We ran DFT-HSE06 on Pd7PtGe4Si4 (Cm) (close pair) and found that its mean density of states in a window of roughly ±0.4 eV centred on EF is 0.211 states/eV per atom.

We ran DFT-PBEsol on DyZnAl (P-62m) and found that its lattice constant a is 6.998 Å, its lattice constant c is 4.181 Å, its crystallographic density Dx is 7.160 g cm⁻³, its average nearest-neighbor distance is 2.773 Å and its mean Dy–neighbor distance (15 nearest neighbors) is 3.256 Å.

When RbNbI6 (R-3) is calculated with PET-OMAD-S (machine-learned potential), the G_VRH is 3.55 GPa, the Young's modulus (Voigt–Reuss–Hill average) is 9.54 GPa, the elastic stiffness constant C11 is 13.32 GPa, the elastic stiffness constant C12 is 6.40 GPa, the elastic stiffness constant C13 is 8.54 GPa and the elastic stiffness constant C33 is 22.72 GPa.

We ran DFT-r2SCAN on ScInSi2O7 (Imma) (remark: doubtful: the cell and its end members may not have kept one structure) and found that its enthalpy of mixing ΔH_mix from the Fd-3m end members In2Si2O7 and Sc2Si2O7 is 10.57 meV per atom.

When a vanadium substitutional on Hf in HfTaB4 (P6/mmm) (on 1 of 4 sublattice sites) is calculated with DFT-HSE06, the substitution energy is 0.92 eV.

We ran DFT-PBEsol on ordered Cd0.2Hg0.8Te(100) surface (I-4m2) (6.9 Å thick film) and found that its specific surface energy is 0.22 J m-2.

When neutral V_Si in magnesium silicide (Mg2Si) (P4/nmm) (magnesium-rich, 24 atoms/cell) is calculated with mBEEF (remark: doubtful: it includes the strain energy of another functional's geometry), the defect formation enthalpy ΔHf is 0.88 eV.

We ran DFT-r2SCAN on HgZn2SSe2(010) surface (Imm2) (6.1 Å thick film) and found that its ionization energy is 5.61 eV.

When neutral V_Ni (next to 6 Al, 4 Ni and 2 Ti) in TiMoNi2Al4 (Pmm2) (32-atom supercell) is calculated with DFT-r2SCAN, the mean density of states in a window of roughly ±0.4 eV centred on EF is 0.599 states/eV per atom.

When neutral V_Fe (12-fold site) in YTi2Fe9 (R-3m) (36-atom supercell, referenced to the pure elements) is calculated with DFT-r2SCAN (remark: doubtful: a label or description may not fit the structure that was computed), the defect formation enthalpy ΔHf is 1.78 eV.

We ran r2SCAN+D3(BJ) on SrCa5Se6(010) surface (C2/m) (12.6 Å thick film) and found that its E_vac − E_CBM is 2.46 eV.

When Co3PdNi3 (I4mm) is calculated with EAM (force field) (remark: without LO-TO splitting), the highest optical phonon frequency at Γ is 304 1/cm.

When Sr3PtGa3Ge2(10-10) surface (P-62m) (18.6 Å thick film) is calculated with HSE12s (remark: doubtful: it includes the strain energy of another functional's geometry), the specific surface energy is 0.79 J m-2.

We ran MN12-SX on Ag_Cu in stannite Cu2CdGeTe4 (on 1 of 8 sublattice sites) and found that its computed widest gap in the density of states around EF is 0.698 eV and its computed energy gap between occupied and unoccupied states is 0.480 eV.

We ran DFT-r2SCAN on ordered OsSi0.75Ge0.25 (R3) and found that its cell volume per atom is 13.8 Å^3/atom.

We ran DFT-PBEsol on MnFe2Ni (P-6m2) (remark: doubtful) and found that its mean density of states in a window of roughly ±0.2 eV centred on EF is 1.205 states/eV per atom, its average vF is 2.690 10⁵ m/s, its spin polarisation near the Fermi level is -29.24 %, its G_VRH is 141.5 GPa, its Young's modulus (Voigt–Reuss–Hill average) is 358.6 GPa and its elastic stiffness constant C11 is 478.3 GPa.